| formula | symmetry | system | expt. | theory | remark | result |
|---|---|---|---|---|---|---|
| ordered Cd$_{0.5}$Zn$_{0.5}$PS$_{3}$ | No. 5 | - | - | PBE+D3(BJ) | - | electron effective mass m* 0.29 m_0 |
| Pd3As | I-4 | - | - | DFT (PBEsol) | - | D(E) averaged from about 0.4 eV below to about 0.4 eV above E$_{F}$ 0.427 states/eV per atom |
| Sn$_{5}$Sb | No. 8 | shear strain of +1.12% between the [010] and [100] directions | - | DFT (PBE) | - | D(E) averaged from about 0.2 eV below to about 0.2 eV above E$_{F}$ 0.517 states/eV per atom; elastic strain energy 0.244 meV per atom; shear stress component 0.218 GPa |
| Cs$_{2}$Cr$_{4}$O$_{9}$ | No. 84 | - | - | PBE+U | - | cell parameter a 5.877 Å; c lattice constant 15.22 Å |
| cubic perovskite CsCdF₃ | No. 221 | - | - | PET-MAD-S 1.6+D3(BJ) (machine-learned potential) | - | lowest zone-centre optic mode frequency (negative when imaginary) 83.82 cm⁻¹ |
| ordered Sc$_{0.6}$In$_{0.4}$N | No. 71 | - | - | MACE-MPA-0 (machine-learned potential) | - | lowest zone-centre optic mode frequency (negative when imaginary) 96.25 cm⁻¹ |
| InAlS$_{3}$ | No. 8 | - | - | revPBE+D3(BJ) | doubtful: it includes the strain energy of another functional's geometry | ΔE$_{f}$ -0.91 eV atom⁻¹ |
| ordered WS$_{0.5}$Se$_{1.5}$ | - | two-dimensional (2D) nanosheet | - | DFT (PBE) | doubtful | E$_{vac}$ − E$_{VBM}$ 5.03 eV |
| Hf4PtZn | C2/m | on the lattice of Hf4PtCd | - | DFT (r2SCAN) | - | average nearest-neighbor distance ⟨d$_{NN}$⟩ 2.913 Å; average Zn-site bond length (12 nearest neighbors) 3.049 Å |
| AuHO$_{2}$ | - | two-dimensional (2D) nanosheet | - | PBE0@PBE | doubtful | electron affinity (EA) 4.23 eV |
| FeSi-type OsSi | P213 | - | band gap 0.34 eV (cubic) | GW (G0W0 from PBE) | - | theoretical minimum direct band gap 0.913 eV |
| Au$_{7}$Cu | No. 12 | - | - | PBE+D3 | doubtful: it includes the strain energy of another functional's geometry | ΔE$_{f}$ -0.06 eV atom⁻¹ |
| D019 Ti$_{3}$Ga | - | -0.75% uniaxial deformation along [11-20] | - | r²SCAN+rVV10 | - | elastic strain energy 0.347 meV per atom; applied uniaxial stress (σ > 0 for tension) -1.011 GPa |
| As$_{2}$AlB$_{3}$N$_{6}$ | No. 156 | - | - | DFT (PBE) | - | D(E) averaged from about 0.4 eV below to about 0.4 eV above E$_{F}$ 0.176 states/eV per atom |
| GeSiO$_{3}$ | No. 38 | - | - | SevenNet-0 (machine-learned potential) | - | mean atomic volume 12.4 Å3/atom |
| Hg$_{2}$CdSTe$_{2}$ | No. 44 | - | - | Stillinger-Weber (force field) | - | mean atomic volume 30.6 Å3/atom |
| Cs$_{2}$NaCoF$_{6}$ | No. 225 | -1.5% uniaxial deformation along [111] | - | PET-OMat-S (machine-learned potential) | - | elastic strain energy 0.705 meV per atom; applied uniaxial stress (σ > 0 for tension) -0.885 GPa |
| GaAsP$_{2}$Se$_{6}$ | No. 4 | - | - | DFT (PBEsol) | - | electron effective mass m* 0.62 m_0 |
| TiIn | No. 123 | - | - | WC | - | c$_{13}$ 81.92 GPa; c$_{33}$ 153.5 GPa; c$_{44}$ 86.65 GPa; Poisson's ratio (Voigt–Reuss–Hill average) 0.268; isotropic aggregate V$_{P}$ 5.079 km/s; transverse sound velocity v$_{t}$ of the polycrystalline aggregate 2.861 km/s |
| ScTaO$_{4}$ | No. 115 | - | - | SevenNet-l3i5 (machine-learned potential) | - | lowest zone-centre optic mode frequency (negative when imaginary) -148.1 cm⁻¹ |
| CoPt$_{2}$NiSi$_{4}$ | No. 6 | at 6 GPa | - | MACE-MPA-0 (machine-learned potential) | - | mean atomic volume 13.2 Å3/atom |
| ordered Sn$_{0.5}$Ge$_{0.5}$Te | No. 8 | - | - | HSE03 | doubtful: the step to a band edge, which was taken from another method's bands, may not hold here | theoretical energy band gap 0.39 eV |
| CrTiVN3 | P-3m1 | on the lattice of CrTiNbN3 | - | DFT (LDA) | - | theoretical energy band gap 0.00 eV |
| Bi$_{5}$AsSe$_{4}$Te$_{5}$ | No. 156 | - | - | HSE06@PBE | - | theoretical minimum direct band gap 0.398 eV |
| In2GaSb3 | Imm2 | - | - | DFT (PBEsol) | - | theoretical energy band gap 0.00 eV |
| Cs2AuMnCl6 | P-3m1 | - | - | DFT (PBE) | - | ΔE$_{f}$ -1.24 eV atom⁻¹ |
| face-centered cubic Pt | - | - | bulk modulus 278.3 GPa (298 K, isothermal) | DFT (LDA) | - | B$_{0}$ 311 GPa |
| GeVCSn | P3m1 | - | - | PET-OMat-S (machine-learned potential) | not the ground state | mean atomic volume 18.6 Å3/atom |
| Ca3NSb | Pm-3m | - | a = 4.854 Å (cubic antiperovskite) | DFT (PBEsol) | - | ρ$_{calc}$ 3.817 g/cc; average nearest-neighbor distance ⟨d$_{NN}$⟩ 2.605 Å; cell parameter a 4.811 Å; average Sb-site bond length (12 nearest neighbors) 3.402 Å |
| wurtzite GaAs | No. 186 | - | GaAs (zincblende, F-43m): formation enthalpy -74.1 kJ/mol (298.15 K) | PBE+D3(BJ) | - | ΔE$_{f}$ -0.30 eV atom⁻¹ |
| W$_{2}$MoReTe$_{8}$ | No. 6 | +1.6% uniaxial deformation along [100] | - | DFT (r2SCAN) | - | D(E) averaged from about 0.4 eV below to about 0.4 eV above E$_{F}$ 0.328 states/eV per atom |
| ordered InP$_{0.25}$As$_{0.5}$Sb$_{0.25}$ | No. 25 | - | - | mBJ | - | electron effective mass m* 0.05 m_0 |